Calculations on an N dangling bond (backed by three Ga) with O in place of the N near the interface of SiO2 on the polar faces of GaN (distance from interface 2 1.0 Å, within GaN, (0001̄) N-face in contact with SiO₂) with HSE06 (remark: one site in one model; shallow levels aren't counted) yield a stable charge across the gap of GaN of 0.00 e.
Calculations on an N dangling bond (backed by three Ga) with Se in place of the N near the interface of Al2O3 on GaN(0001) (distance from interface 2 1.3 Å, within GaN, (0001̄) N-face in contact with Al₂O₃) with HISS (remark: one site in one model; shallow levels aren't counted) yield a stable charge across the gap of GaN of 0.00 e.
Calculations on an N vacancy near the heterointerface of Al₀.₂₅Ga₀.₇₅N grown pseudomorphically on GaN(0001) (1.6 Å into the Al0.25Ga0.75N from interface 2, the N face, (000-1), of GaN against Al0.25Ga0.75N, at a site bonded to 1 Al + 3 Ga) with r2SCAN (remark: one site in one model; shallow levels aren't counted) yield a stable charge across the gap of GaN of 1 e.
With r2SCAN, we obtain for an N dangling bond (backed by three Ga) with O in place of the N near the interface of Si3N4 on the polar faces of GaN (1.0 Å into the GaN from interface 2, the N face, (000-1), of GaN against Si3N4) (remark: one site in one model; shallow levels aren't counted) a stable charge across the gap of GaN of 0.00 e.